Crystal & Symmetry & Case & Method & ⁶⁹Ga quadrupolar coupling constant C$_Q$ [MHz] & Spin-up minus spin-down electron count in the atom's Voronoi cell [electrons] \\
\hline
wurtzite GaN & P63mc & Ca on Ga's site next to In on Ga's site, charge 0, spin 1/2, about C1 symmetry, nucleus: Ga with 4 N at 1.92 to 1.98 Å, 1.98 Å from the atom with the most spin & PBEsol on HSE06 geometries & 16.9 & 0.000 \\
beta-Ga2O3 & C2/m & Be on Ga's site next to Ca on Ga's site, charge -1, spin 1/2, on the Ga site with 4 O at a mean 1.84 Å and the Ga site with 6 O at a mean 2.00 Å, about C1 symmetry, nucleus: Ga with 6 O at 1.92 to 2.06 Å, 2.06 Å from the atom with the most spin & PBEsol on HSE06 geometries & 13.8 & -0.004 \\